DFT results

ScP3O9 (R3) was studied in r²SCAN, where its formation energy from the elements equals -2.7 eV per atom.

Within r²SCAN, Hf3Al2 (P4/mbm) is found to have a net magnetic moment μ of 0.0 μB per atom.

tetragonal Cs$_{2}$MgF$_{4}$ (I4/mmm) was studied in r²SCAN, where its formation energy from the elements equals -3.3 eV per atom.

Within r²SCAN, tetragonal Ce$_{2}$SbON (I$\bar{4}$m2) is found to have a formation energy from the elements of -2.2 eV per atom.